Calculated properties

Si: the Si(001) surface with 1 Sb, 1 Si and 3 H added, structure 2c6929
functional: DFT-r2SCAN
E − E_start: -2.27 eV

HfO2: the (−111) surface of monoclinic HfO2 with 3 O and 2 H added, structure 83c798
functional: PBEsol
E − E_start: -0.54 eV

ZrO2: monoclinic ZrO2 with 1 C and 2 Si added, and 2 Zr removed, structure 0b00db
functional: DFT-r2SCAN
E − E_start: -1.26 eV

MoS2: monolayer MoS2 with 3 O added, structure ebea53
functional: PBEsol
E − E_start: -1.82 eV

GaAs: GaAs with 1 Te added and 3 As removed, in charge state −1, structure 3aa293
functional: PBEsol
E − E_start: -0.51 eV

C: diamond with 1 N, 2 Si and 1 H added, and 4 C removed, in charge state −1, structure 19d8cb
functional: PBEsol
E − E_start: 0.11 eV

GaN: GaN with 1 Mg and 1 Zn added, and 2 Ga and 1 N removed, structure 5984bf
functional: PBEsol
E − E_start: -0.96 eV

WSe2: monolayer WSe2 with 2 O and 1 H added, and 1 Se removed, structure 0c6724
functional: DFT-r2SCAN
E − E_start: -3.46 eV

AlN: AlN with 1 O and 2 Si added, and 2 Al removed, in charge state −2, structure 1dd866
functional: PBEsol
E − E_start: -1.72 eV

TiN: the TiN(001) surface with 1 C, 1 O and 2 H added, and 1 Ti removed, structure 44a53f
functional: PBEsol
E − E_start: -0.07 eV

Al2O3: α-Al2O3 with 1 C and 1 H added, and 1 Al and 2 O removed, in charge state +2, structure 37dd94
functional: PBEsol
E − E_start: 0.79 eV

SiC: 4H-SiC with 2 O and 1 H added, structure 5e0fb2
functional: DFT-r2SCAN
E − E_start: -2.08 eV

MgO: MgO with 4 H added and 1 Mg removed, in charge state +2, structure 9e74d9
functional: PBEsol
E − E_start: -1.36 eV

SiO2: α-quartz with 1 C and 2 H added, in charge state +2, structure bafe29
functional: PBEsol
E − E_start: -3.71 eV